Calculated properties

Calculations on the (11-20) surface of MgY2CoO6 (R-3) (10.8 Å film) with r2SCAN+rVV10 yield a magnetic moment of 0.20 μB per atom.
Calculations on Ba2CrNbO6 (Fm-3m) with r2SCAN (remark: not the ground state) yield a magnetic moment of 0.30 μB per atom.
With HSE06, we obtain for a (1 0 0) slab of BaMnAs<sub>2</sub>O<sub>8</sub> (C2/m) (8.1 Å thick film) (remark: not the ground state) a magnetic moment of 0.08 μB per atom.
Calculations on the (110) surface of FeZn (P4/mmm) (8.9 Å film) with HSE06 (remark: doubtful: the cells may be in different spin or electronic states, so their differences needn't come from the stated change) yield a magnetic moment of 1.41 μB per atom.
Calculations on a (1 1 0) slab of Zr<sub>3</sub>Fe<sub>2</sub>Ir (P4/mmm) (4.5 Å thick film) with HSE06 (remark: doubtful) yield a magnetic moment of 0.39 μB per atom.
Calculations on Mn<sub>2</sub>Pt<sub>6</sub>Ni (Fmmm) with PBEsol (remark: not the ground state) yield a magnetic moment of 0.92 μB per atom.
With HSE06, we obtain for a (10-11)-oriented film of FeSn (thickness ≈ 8 Å, Ge substituted for the outermost Sn) a magnetic moment of 1.34 μB per atom.
With r2SCAN, we obtain for a (0 1 0) slab of CoNiAs (Pnma) (3.5 Å thick film) a magnetic moment of 0.64 μB per atom.
With PBEsol, we obtain for a (0 0 1) slab of Fe<sub>5</sub>Ni<sub>6</sub>Ge (Immm) (10.5 Å thick film) a magnetic moment of 1.36 μB per atom.
Calculations on a (0 0 1) slab of SrReF<sub>6</sub> (Fm-3m) (13.0 Å thick film) with HISS yield a magnetic moment of 0.38 μB per atom.
Calculations on VSn<sub>3</sub>SSe<sub>7</sub> (Pm) with LDA yield a magnetic moment of 0.07 μB per atom.
With LDA+SOC, we obtain for a (1 0 0) slab of UCoAs<sub>2</sub> (P4/nmm) (3.9 Å thick film) a magnetic moment of 0.09 μB per atom.
With HSE06, we obtain for the (001) surface of Cu4MnSe4 (I-42m) (16.7 Å film) a magnetic moment of 0.34 μB per atom.
With vdW-DF-C09, we obtain for the (100) surface plane of YMn2Si2 (yttrium manganese silicide) (I4/mmm, no. 139) (3.8 Å slab) a magnetic moment of 1.05 μB per atom.
Calculations on a (1 1 0) slab of zircon-type PrCrO<sub>4</sub> (5.1 Å thick film) with PBEsol yield a magnetic moment of 0.50 μB per atom.
Calculations on MnAg<sub>4</sub>Au<sub>4</sub>Cu<sub>2</sub> (Cm) with LDA yield a magnetic moment of 0.37 μB per atom.
With PBEsol, we obtain for a (1 0 0) slab of RhNiCu<sub>2</sub> (I-4m2) (5.5 Å thick film) a magnetic moment of 0.28 μB per atom.
With PBEsol, we obtain for Co<sub>3</sub>Pt<sub>2</sub>Ni<sub>3</sub> (Pmmm) a magnetic moment of 1.04 μB per atom.
Calculations on a (1 1 0) slab of ZrMoO<sub>4</sub> (I4<sub>1</sub>/amd) (5.3 Å thick film) with r2SCAN yield a magnetic moment of 0.33 μB per atom.
Calculations on a (110)-oriented film of DyAl (thickness ≈ 10 Å, Lu substituted for the outermost Dy) with PBEsol+SOC yield a magnetic moment of 1.15 μB per atom.
Calculations on the (010) surface of MgMnZn6 (Amm2) (8.3 Å film) with HSE06 yield a magnetic moment of 0.49 μB per atom.
Calculations on NdScO4 (Cm) with PBEsol+SOC yield a magnetic moment of 0.49 μB per atom.
Calculations on a (1 1 0) slab of MnFeCoPd (P4mm) (7.7 Å thick film) with HSE06 yield a magnetic moment of 2.33 μB per atom.
With r2SCAN, we obtain for SmNi2Ge2 (I4/mmm) a magnetic moment of 1.21 μB per atom.